MACE-MPA-0 (machine-learned potential) predicts that monoclinic Mg2Nb2O7 (space group No. 12) has a modulus of rigidity (Hill average) of 33.24 GPa, a modulus of elasticity (Hill average) of 89.69 GPa, a Hill-averaged Poisson ratio of 0.349, a longitudinal acoustic velocity (polycrystalline average) of 6.203 km/s, a polycrystalline transverse sound velocity of 2.987 km/s and a Debye temperature from elastic constants of 414.4 K.

PET-OMAD-S (machine-learned potential) predicts that tetragonal ScHfP (space group No. 129) has a modulus of rigidity (Hill average) of 58.25 GPa, a modulus of elasticity (Hill average) of 149.6 GPa, a C11 of 154.9 GPa, a C12 of 110.3 GPa, a C13 of 67.51 GPa and a C33 of 242.6 GPa.

PET-OMAD-S (machine-learned potential) gives Ta2SiGe3 (space group C2) a modulus of rigidity (Hill average) of 107.5 GPa, a modulus of elasticity (Hill average) of 265.0 GPa, a Hill-averaged Poisson ratio of 0.232, a longitudinal acoustic velocity (polycrystalline average) of 5.320 km/s, a polycrystalline transverse sound velocity of 3.142 km/s and a Debye temperature from elastic constants of 416.1 K.

PET-OMat-S (machine-learned potential) predicts that cubic SrVF6 (space group No. 225) has a modulus of rigidity (Hill average) of 18.20 GPa, a modulus of elasticity (Hill average) of 48.59 GPa, a C11 of 124.9 GPa, a C12 of 11.00 GPa, a C44 of 6.33 GPa and a Hill-averaged Poisson ratio of 0.335.

MACE-MPA-0 (machine-learned potential) predicts that triclinic MnGe2O5 (space group No. 2) (remark: not the ground state) has a modulus of rigidity (Hill average) of 63.13 GPa, a modulus of elasticity (Hill average) of 161.6 GPa, a Hill-averaged Poisson ratio of 0.280, a longitudinal acoustic velocity (polycrystalline average) of 6.309 km/s, a polycrystalline transverse sound velocity of 3.487 km/s and a Debye temperature from elastic constants of 517.0 K.

SevenNet-0 (machine-learned potential) predicts that hexagonal Hf6RhGa2 (space group No. 189) has a modulus of rigidity (Hill average) of 11.13 GPa, a modulus of elasticity (Hill average) of 32.32 GPa, a C11 of 126.5 GPa, a C12 of 108.5 GPa, a C13 of 106.4 GPa and a C33 of 114.0 GPa.

PET-OMat-S (machine-learned potential) predicts that hexagonal TaMnC (space group No. 189) has a modulus of rigidity (Hill average) of 189.2 GPa, a modulus of elasticity (Hill average) of 473.9 GPa, a C11 of 565.5 GPa, a C12 of 187.3 GPa, a C13 of 210.2 GPa and a C33 of 522.5 GPa.

PET-MAD-S 1.6 (machine-learned potential) predicts that BeZnSi2P4 (space group Aem2) has a modulus of rigidity (Hill average) of 58.54 GPa, a modulus of elasticity (Hill average) of 143.2 GPa, a maximum zone-centre vibrational frequency of the computational cell of 584.3 cm^-1, a relative energy E_rel (reference: I-4 ordering) of 37.61 meV atom⁻¹, a Hill-averaged Poisson ratio of 0.223 and a longitudinal acoustic velocity (polycrystalline average) of 7.452 km/s.

r²SCAN predicts that trigonal Ga2AlAs2Sb (space group No. 156) has a modulus of rigidity (Hill average) of 38.40 GPa, a modulus of elasticity (Hill average) of 96.00 GPa, a C11 of 118.0 GPa, a C12 of 42.57 GPa, a C13 of 27.92 GPa and a C33 of 143.8 GPa.

MACE-MPA-0 (machine-learned potential) predicts that trigonal VNb2TiN4 (space group No. 156) has a modulus of rigidity (Hill average) of 149.9 GPa, a modulus of elasticity (Hill average) of 391.1 GPa, a C11 of 548.3 GPa, a C12 of 192.3 GPa, a C13 of 226.5 GPa and a C33 of 620.7 GPa.

SevenNet-l3i5 (machine-learned potential) predicts that K2TeO2F4 (space group I4/m) (on the lattice of Rb2TeO2F4) has a modulus of rigidity (Hill average) of 5.00 GPa, a modulus of elasticity (Hill average) of 11.96 GPa, a C11 of 10.22 GPa, a C12 of 0.98 GPa, a C13 of 5.36 GPa and a C33 of 23.83 GPa.

PBEsol gives cubic Cs2SbF6 (space group No. 225) a modulus of rigidity (Hill average) of 5.22 GPa, a modulus of elasticity (Hill average) of 13.93 GPa, a C11 of 20.79 GPa, a C12 of 10.57 GPa, a C44 of 5.30 GPa and a Hill-averaged Poisson ratio of 0.334.

PET-MAD-S 1.6+D3(BJ) (machine-learned potential) gives hexagonal RbPbBi (space group No. 186) a modulus of rigidity (Hill average) of 12.16 GPa, a modulus of elasticity (Hill average) of 30.59 GPa, a C11 of 34.11 GPa, a C12 of 13.92 GPa, a C13 of 14.64 GPa and a C33 of 34.56 GPa.

PET-OMat-S (machine-learned potential) predicts that Y3Pd3Al2Cd (space group Amm2) has a modulus of rigidity (Hill average) of 29.19 GPa, a modulus of elasticity (Hill average) of 78.85 GPa, a Hill-averaged Poisson ratio of 0.351, a longitudinal acoustic velocity (polycrystalline average) of 4.351 km/s, a polycrystalline transverse sound velocity of 2.087 km/s and a Debye temperature from elastic constants of 254.4 K.

PET-MAD-S 1.6 (machine-learned potential) predicts that monoclinic V2Re2Mo3 (space group No. 12) has a modulus of rigidity (Hill average) of 84.26 GPa, a modulus of elasticity (Hill average) of 221.7 GPa, a Hill-averaged Poisson ratio of 0.316, a longitudinal acoustic velocity (polycrystalline average) of 5.035 km/s, a polycrystalline transverse sound velocity of 2.614 km/s and a Debye temperature from elastic constants of 355.9 K.

MACE-MPA-0 (machine-learned potential) predicts that Y2ZrC3 (space group P-3m1) has a modulus of rigidity (Hill average) of 79.66 GPa, a modulus of elasticity (Hill average) of 200.2 GPa, a C11 of 244.2 GPa, a C12 of 87.58 GPa, a C13 of 81.56 GPa and a C33 of 244.9 GPa.

SevenNet-l3i5 (machine-learned potential) predicts that Ca2Au3Ga (space group R-3m) (on the lattice of Ca2Pd3Ga) has a modulus of rigidity (Hill average) of 28.21 GPa, a modulus of elasticity (Hill average) of 77.80 GPa, a C11 of 138.7 GPa, a C12 of 79.26 GPa, a C13 of 89.37 GPa and a C33 of 183.6 GPa.

GFN1-xTB (tight binding) predicts that cubic Pt7Pb (space group No. 225) has a modulus of rigidity (Hill average) of 8.47 GPa, a modulus of elasticity (Hill average) of 25.00 GPa, a C11 of 200.1 GPa, a C12 of 161.5 GPa, a C44 of 4.52 GPa and a Hill-averaged Poisson ratio of 0.476.

PET-OMat-S (machine-learned potential) predicts that orthorhombic CoCu3Ni3 (space group No. 44) has a modulus of rigidity (Hill average) of 73.20 GPa, a modulus of elasticity (Hill average) of 192.8 GPa, a Hill-averaged Poisson ratio of 0.317, a longitudinal acoustic velocity (polycrystalline average) of 5.497 km/s, a polycrystalline transverse sound velocity of 2.847 km/s and a Debye temperature from elastic constants of 424.3 K.

BEEF-vdW predicts that rhombohedral Ca2MnCl6 (space group No. 148) has a modulus of rigidity (Hill average) of 8.42 GPa, a modulus of elasticity (Hill average) of 21.62 GPa, a C11 of 48.60 GPa, a C12 of 14.04 GPa, a C13 of 7.04 GPa and a C33 of 17.64 GPa.

PET-OMat-S (machine-learned potential) predicts that monoclinic SrCu2Se2 (space group No. 15) has a modulus of rigidity (Hill average) of 15.00 GPa, a modulus of elasticity (Hill average) of 40.59 GPa, a Hill-averaged Poisson ratio of 0.353, a longitudinal acoustic velocity (polycrystalline average) of 3.538 km/s, a polycrystalline transverse sound velocity of 1.685 km/s and a Debye temperature from elastic constants of 197.2 K.

PET-MAD-S 1.6 (machine-learned potential) predicts that tetragonal NaCu2SbS4 (space group No. 121) has a modulus of rigidity (Hill average) of 16.84 GPa, a modulus of elasticity (Hill average) of 45.90 GPa, a C11 of 75.18 GPa, a C12 of 48.78 GPa, a C13 of 47.88 GPa and a C33 of 65.44 GPa.

PET-OMat-S (machine-learned potential) predicts that Co2Pd2Cu (space group I4mm) has a modulus of rigidity (Hill average) of 64.49 GPa, a modulus of elasticity (Hill average) of 171.4 GPa, a C11 of 268.9 GPa, a C12 of 91.44 GPa, a C13 of 146.3 GPa and a C33 of 199.7 GPa.

Experimentally, CO2 (solid, Pa-3) has a Young's modulus of 13.12 GPa (80 K). rVV10 predicts that tetragonal CO2 (space group No. 136) has a modulus of rigidity (Hill average) of 4.58 GPa, a modulus of elasticity (Hill average) of 11.92 GPa, a C11 of 11.41 GPa, a C12 of 8.76 GPa and a C13 of 8.86 GPa.